Simulation summary

[LDA on r2SCAN+rVV10 geometries] Sr in place of Zr at the 180° domain wall on (010) in polar orthorhombic (Pca21) ZrO2, with the tetragonal pattern kept and the polar layers in register, charge -2, defect at (0, 0, 0) of the non-polar parent's cell, one defect per 54 Å² of wall, wall moving with oxygen staying in its cation tetrahedron (remark: not checked against measurements): total barrier to moving the same area of domain wall with no defect present = 0.174 eV
[HSE06 on r2SCAN+rVV10 geometries] F in place of O at the 180° domain wall on (100) in tetragonal PbTiO3, with a and b clamped to SrTiO3, charge +1, defect at (0.5, 0, 0.5) of the non-polar parent's cell, one defect per 65 Å² of wall, wall moving held flat (remark: not checked against measurements; may not be converged with the cell's length): total barrier to moving the same area of domain wall with no defect present = 0.402 eV
[HSE06 on r2SCAN+rVV10 geometries] substitutional O on the N site at the 180° domain wall lying in the (21-30) plane of wurtzite AlN, IDB* inversion boundary, one kink per 2½ unit cells, kink-migration step, biaxial strain of +4% ⊥ P, defect charge q = +1, one defect per 83 Å² of boundary (remark: not checked against measurements): total barrier to moving the same area of domain wall with no defect present = 0.654 eV
[r2SCAN on r2SCAN+rVV10 geometries] vacancy of Ba paired with a vacancy of O at the 180° domain wall on (100) in tetragonal BaTiO3, a and b fixed to the SrTiO3 lattice, charge state 0, defect pair at (0, 0, 0) and (-0.5, -0.5, 0) in the nonpolar parent cell, wall area 65 Å² per pair, wall kept planar during motion (remark: not checked against measurements): total barrier to moving the same area of domain wall with no defect present = 0.312 eV
[r2SCAN on r2SCAN+rVV10 geometries] F-for-O substitution at a (11-20)-plane 180° domain wall in the R3c phase of LiNbO3, Y wall, defect charge +1, fractional position (0.25, 0.625, 0.875) in the non-polar parent's rhombohedral cell, areal density one defect per 82 Å² (remark: not checked against measurements): total barrier to moving the same area of domain wall with no defect present = 0.214 eV
[LDA on r2SCAN+rVV10 geometries] N in place of O at the 180° domain wall on (010) in polar orthorhombic (Pca21) HfO2, with the tetragonal pattern reversed and the polar layers in register, which is locally Pbca, charge -1, defect at (0.25, 0.75, 0.25) of the non-polar parent's cell, 3-fold O site, one defect per 53 Å² of wall, wall moving with oxygen crossing the cation plane (remark: not checked against measurements): total barrier to moving the same area of domain wall with no defect present = 0.840 eV
[r2SCAN on r2SCAN+rVV10 geometries] W on the Hf sublattice at the 180° domain boundary on (010) in polar orthorhombic HfO2 (Pca2_1, No. 29), tetragonal order parameter of opposite sign on the two sides, polar layers in registry, local Pbca stacking, charge q = +2, defect at (0, 0, 0) referred to the nonpolar parent cell, 53 Å² of wall per defect, wall moves by O shifting across the cation plane (remark: not checked against measurements): total barrier to moving the same area of domain wall with no defect present = 0.856 eV
[HSE06 on r2SCAN+rVV10 geometries] substitutional Ce on the Al site at the 180° domain wall lying in the (11-20) plane of wurtzite AlN, armchair inversion domain boundary, defect charge state +1, one defect per 107 Å² of wall area, wall kept planar as it moves (remark: not checked against measurements): total barrier to moving the same area of domain wall with no defect present = 2.017 eV
[r2SCAN+rVV10] a vacancy of Ga paired with O in place of N at the 180° domain wall on (21-30) in wurtzite GaN, an IDB* with a kink every 2½ cells, whose step moves those kinks, charge -2, defect at (0.333, 0.667, 0) and (-0.333, 0.333, 0) of the non-polar parent's cell, one defect per 87 Å² of wall (remark: not checked against measurements): total barrier to moving the same area of domain wall with no defect present = 1.138 eV
[LDA on r2SCAN+rVV10 geometries] wurtzite AlN with Sc on an Al site paired with a vacant N site at the 180° domain wall on (10-10), zigzag IDB*, defect charge +1 e, positions (0.333, 0.667, 0) and (0.333, 0.667, -0.5) in fractions of the non-polar parent unit cell, 1 defect/93 Å² of domain wall, wall constrained to stay flat while moving (remark: not checked against measurements): total barrier to moving the same area of domain wall with no defect present = 2.976 eV
[LDA on r2SCAN+rVV10 geometries] Al in place of Hf paired with a vacancy of O at the 180° domain wall on (010) in polar orthorhombic (Pca21) Hf0.5Zr0.5O2, with the tetragonal pattern kept and the polar layers in register, cations ordered in planes that alternate along c, charge +1, defect at (0, 0, 0) and (0.25, -0.25, 0.25) of the non-polar parent's cell, 3-fold O site, one defect per 53 Å² of wall, wall moving with oxygen staying in its cation tetrahedron (remark: not checked against measurements): total barrier to moving the same area of domain wall with no defect present = 0.080 eV
[r2SCAN on r2SCAN+rVV10 geometries] substitutional Hf on the Ga site at the 180° domain wall lying in the (21-30) plane of wurtzite GaN, an IDB* broken by a kink at every 2.5 cells, which steps forward by shifting these kinks along, carrying one defect of charge +1 on every 87 Å² of wall (remark: not checked against measurements): total barrier to moving the same area of domain wall with no defect present = 1.135 eV
[r2SCAN+rVV10] missing O atom at the (100) 180° domain wall of ferroelectric orthorhombic Hf0.5Zr0.5O2 (space group Pca2₁), with the tetragonal pattern reversed and the polar layers in register, cations ordered in planes that alternate along c, charge +1, defect at (0.25, 0.75, 0.25) of the non-polar parent's cell, 3-fold O site, one defect per 51 Å² of wall, wall moving with oxygen crossing the cation plane (remark: not checked against measurements): total barrier to moving the same area of domain wall with no defect present = 0.112 eV
[HSE06 on r2SCAN+rVV10 geometries] La on the Hf sublattice at the 180° domain boundary on (110) in polar orthorhombic Hf0.5Zr0.5O2 (Pca2_1, No. 29), with the tetragonal pattern reversed and the polar layers in register, cations ordered in planes that alternate along c, charge -1, defect at (0.5, 0.5, 0) of the non-polar parent's cell, one defect per 74 Å² of wall, wall moving with oxygen crossing the cation plane (remark: not checked against measurements; depends on the cell's width): total barrier to moving the same area of domain wall with no defect present = 0.283 eV
[LDA on r2SCAN+rVV10 geometries] N in place of O at the 180° domain wall on (100) in tetragonal PbTiO3, with a and b clamped to SrTiO3, charge -1, defect at (0.5, 0, 0.5) of the non-polar parent's cell, one defect per 65 Å² of wall, wall moving held flat (remark: not checked against measurements; may not be converged with the cell's length): total barrier to moving the same area of domain wall with no defect present = 0.360 eV
[LDA on r2SCAN+rVV10 geometries] Ti in place of Al at the 180° domain wall on (11-20) in wurtzite AlN, the armchair inversion boundary, charge +1, one defect per 107 Å² of wall, wall moving held flat (remark: not checked against measurements): total barrier to moving the same area of domain wall with no defect present = 1.946 eV
[r2SCAN on r2SCAN+rVV10 geometries] N on the O sublattice at the 180° domain boundary on (100) in polar orthorhombic Hf0.5Zr0.5O2 (Pca2_1, No. 29), with the tetragonal pattern reversed and the polar layers in register, cations ordered in planes that alternate along c, charge -1, defect at (0.25, 0.25, 0.25) of the non-polar parent's cell, 4-fold O site, one defect per 51 Å² of wall, wall moving with oxygen crossing the cation plane (remark: not checked against measurements): total barrier to moving the same area of domain wall with no defect present = 0.105 eV
[r2SCAN on r2SCAN+rVV10 geometries] Sc in place of Li at the 180° domain wall on (11-20) in R3c LiNbO3, the Y wall, charge +2, defect at (0.25, 0.25, 0.25) of the non-polar parent's rhombohedral cell, one defect per 82 Å² of wall (remark: not checked against measurements): total barrier to moving the same area of domain wall with no defect present = 0.214 eV
[HSE06 on r2SCAN+rVV10 geometries] substitutional Si on the Ga site at the 180° domain wall lying in the (10-10) plane of wurtzite GaN, zigzag IDB*, defect charge +1 e, 1 defect/99 Å² of domain wall, wall constrained to stay flat while moving (remark: not checked against measurements): total barrier to moving the same area of domain wall with no defect present = 3.425 eV
[LDA on r2SCAN+rVV10 geometries] proton bound to O at the head-to-tail 90° domain wall on (011) in polar orthorhombic (Pca21) HfO2, a twin that exchanges b and c, by the operation (a,c,b), charge +1, defect at (0.25, 0.75, 0.25) of the non-polar parent's cell, O site 3-fold in one domain and 4-fold in the other, one defect per 74 Å² of wall, wall moving with oxygen staying in its cation tetrahedron (remark: not checked against measurements): total barrier to moving the same area of domain wall with no defect present = 0.088 eV
[PBEsol on r2SCAN+rVV10 geometries] strontium replacing hafnium paired with a vacancy of oxygen at the 180-degree domain wall on (010) in polar orthorhombic (Pca21) Hf0.5Zr0.5O2, wall retaining the tetragonal pattern and polar-layer alignment and moving with O kept inside its cation tetrahedron, layer-by-layer cation order along [001], q = 0, defect at reduced coordinates (0, 0, 0) and (0.25, -0.25, 0.25) of the nonpolar parent structure, 3-fold oxygen site, 53 Å² of wall per defect (remark: not checked against measurements): total barrier to moving the same area of domain wall with no defect present = 0.127 eV
[PBEsol on r2SCAN+rVV10 geometries] Y in place of Hf at the 180° domain wall on (010) in polar orthorhombic (Pca21) Hf0.5Zr0.5O2, with the tetragonal pattern reversed and the polar layers in register, which is locally Pbca, cations ordered in planes that alternate along c, at +1% biaxial strain across the polar axis, charge -1, defect at (0, 0, 0) of the non-polar parent's cell, one defect per 53 Å² of wall, wall moving with oxygen crossing the cation plane (remark: not checked against measurements): total barrier to moving the same area of domain wall with no defect present = 0.762 eV
[HSE06 on r2SCAN+rVV10 geometries] silicon replacing hafnium paired with a vacancy of oxygen at the 180-degree domain wall on (010) in polar orthorhombic (Pca21) Hf0.5Zr0.5O2, wall retaining the tetragonal pattern and polar-layer alignment and moving with O kept inside its cation tetrahedron, layer-by-layer cation order along [001], q = 0, defect at reduced coordinates (0, 0, 0) and (0.25, -0.25, 0.25) of the nonpolar parent structure, 3-fold oxygen site, 53 Å² of wall per defect (remark: not checked against measurements): total barrier to moving the same area of domain wall with no defect present = 0.145 eV
[HSE06 on r2SCAN+rVV10 geometries] vacancy of O at the head-to-tail 90° domain wall on (011) in polar orthorhombic (Pca21) HfO2, a twin that exchanges b and c, by the operation (a,c,b), charge 0, defect at (0.25, 0.75, 0.75) of the non-polar parent's cell, 3-fold O site, one defect per 74 Å² of wall, wall moving with oxygen staying in its cation tetrahedron (remark: not checked against measurements): total barrier to moving the same area of domain wall with no defect present = 0.060 eV
[r2SCAN+rVV10] tetragonal PbTiO3, 180° DW, (100) wall plane, V_O at the wall, coherently strained on SrTiO3, defect in the +2 charge state at (0.5, 0, 0.5) of the non-polar reference cell, areal defect density on the wall 1/65 Å⁻², flat-wall migration (remark: not checked against measurements): total barrier to moving the same area of domain wall with no defect present = 0.317 eV
[r2SCAN+rVV10] O-bound H⁺ at the 180° DW on (100) in o-Hf0.5Zr0.5O2 (Pca2_1), with the tetragonal pattern reversed and the polar layers in register, cations ordered in planes that alternate along c, charge +1, defect at (0.25, 0.75, 0.25) of the non-polar parent's cell, 3-fold O site, one defect per 51 Å² of wall, wall moving with oxygen crossing the cation plane (remark: not checked against measurements): total barrier to moving the same area of domain wall with no defect present = 0.112 eV
[r2SCAN+rVV10] gadolinium replacing hafnium paired with a vacancy of oxygen at the 180-degree domain wall on (010) in polar orthorhombic (Pca21) Hf0.5Zr0.5O2, Pbca-like wall with tetragonal mode reversed and polar layers in registry, layered cation order along c, q = +1, defect pair at (0, 0, 0) and (0.25, -0.25, 0.25) in the nonpolar parent cell, 3-fold coordinated O site, one pair per 53 Å² of wall, wall motion with O passing through the cation plane (remark: not checked against measurements): total barrier to moving the same area of domain wall with no defect present = 0.743 eV
[PBEsol on r2SCAN+rVV10 geometries] Ca in place of Al at the 180° domain wall on (21-30) in wurtzite AlN, an IDB* with a kink every 2½ cells, whose step moves those kinks, charge -1, one defect per 82 Å² of wall (remark: not checked against measurements): total barrier to moving the same area of domain wall with no defect present = 0.940 eV
[r2SCAN on r2SCAN+rVV10 geometries] a proton bound to O at the 180° domain wall on (010) in polar orthorhombic (Pca21) ZrO2, with the tetragonal pattern kept and the polar layers in register, charge +1, defect at (0.25, 0.75, 0.25) of the non-polar parent's cell, 3-fold O site, one defect per 54 Å² of wall, wall moving with oxygen staying in its cation tetrahedron (remark: not checked against measurements): total barrier to moving the same area of domain wall with no defect present = 0.056 eV
[PBEsol on r2SCAN+rVV10 geometries] La on the Zr sublattice at the 180° domain boundary on (100) in polar orthorhombic ZrO2 (Pca2_1, No. 29), no sign change of the tetragonal X2⁻ mode, polar layers in register, net charge -1, defect at fractional position (0, 0, 0) of the nonpolar parent, wall area 51 Å² per defect, wall migration by the shift-inside path (O stays in its cation tetrahedron) (remark: not checked against measurements; depends on the cell's width): total barrier to moving the same area of domain wall with no defect present = 0.198 eV
[HSE06 on r2SCAN+rVV10 geometries] proton bound to O at the 180° domain wall on (100) in tetragonal PbTiO3, coherently strained on SrTiO3, defect in the +1 charge state at (0.5, 0.5, 0) of the non-polar reference cell, areal defect density on the wall 1/65 Å⁻², flat-wall migration (remark: not checked against measurements; may not be converged with the cell's length): total barrier to moving the same area of domain wall with no defect present = 0.402 eV
[r2SCAN on r2SCAN+rVV10 geometries] hydrogen ion (H⁺, O–H bonded) at a wurtzite ZnO 180° DW (wall plane (11-20)), armchair inversion domain boundary, defect charge state +1, one defect per 116 Å² of wall area, wall kept planar as it moves (remark: not checked against measurements): total barrier to moving the same area of domain wall with no defect present = 0.966 eV